Computed values

## LaReBeB3 (Cmmm), (221) surface
r2SCAN meta-GGA results
work function Φ: 3.43 eV